Simulation summary

## Ti<sub>2</sub>SiGe [P2/m], +3% biaxial strain in the (001) plane
WC results
near-Fermi-level density of states (DOS, window half-width ≈ 0.2 eV): 0.587 states/eV per atom

## B2 WMo [Pm-3m]
MS2 results
near-Fermi-level density of states (DOS, window half-width ≈ 0.2 eV): 0.488 states/eV per atom
mean carrier speed at the Fermi energy: 6.451 10⁵ m/s

## TiSeTe, sheet
GGA-PBEsol results
near-Fermi-level density of states (DOS, window half-width ≈ 0.2 eV): 0.435 states/eV per atom

## AgInPCl [P-6m2], at 6 GPa
rVV10 results
near-Fermi-level density of states (DOS, window half-width ≈ 0.2 eV): 0.463 states/eV per atom
mean carrier speed at the Fermi energy: 5.714 10⁵ m/s

## La<sub>2</sub>TiRuO<sub>6</sub> [P4/mmm]
GGA-PBEsol results
near-Fermi-level density of states (DOS, window half-width ≈ 0.2 eV): 0.290 states/eV per atom

## FeIr2Ni [P4/mmm]
vdW-DF-C09 results
remark: not the ground state
near-Fermi-level density of states (DOS, window half-width ≈ 0.2 eV): 1.255 states/eV per atom
mean carrier speed at the Fermi energy: 3.109 10⁵ m/s
spin polarization near E<sub>F</sub>: 15.87 %
maximum local spin moment: 2.526 Bohr magnetons

## SrRu<sub>2</sub>As<sub>2</sub> [I4/mmm], -1% uniaxial strain along [100]
GGA-PBEsol results
near-Fermi-level density of states (DOS, window half-width ≈ 0.2 eV): 0.349 states/eV per atom
strain energy E<sub>s</sub>: 0.932 meV per atom
uniaxial stress (+ tensile, − compressive): -1.492 GPa

## TaWMo<sub>2</sub>P<sub>4</sub> [P-6m2]
r²SCAN results
near-Fermi-level density of states (DOS, window half-width ≈ 0.2 eV): 0.768 states/eV per atom

## Nb<sub>4</sub>TiCN<sub>4</sub> [R3m]
optB86b-vdW results
near-Fermi-level density of states (DOS, window half-width ≈ 0.2 eV): 0.456 states/eV per atom

## Nb<sub>2</sub>InC MAX phase [P6<sub>3</sub>/mmc], -0.75% biaxial strain in the (11-20) plane
WC results
near-Fermi-level density of states (DOS, window half-width ≈ 0.2 eV): 0.452 states/eV per atom

## cubic BaMoO<sub>3</sub>
GGA-PBEsol results
near-Fermi-level density of states (DOS, window half-width ≈ 0.2 eV): 0.370 states/eV per atom
isotropic shear modulus μ (Hill approximation): 96.73 GPa
aggregate Young's modulus Y (VRH): 249.4 GPa
C11: 336.5 GPa
C12: 127.4 GPa
C44: 91.85 GPa
measured: shear modulus = 94 GPa (cubic perovskite)

## MnCoPtNi [Pmmm]
GGA-PBE results
near-Fermi-level density of states (DOS, window half-width ≈ 0.2 eV): 1.220 states/eV per atom
mean carrier speed at the Fermi energy: 2.485 10⁵ m/s
spin polarization near E<sub>F</sub>: -9.99 %
maximum local spin moment: 3.208 Bohr magnetons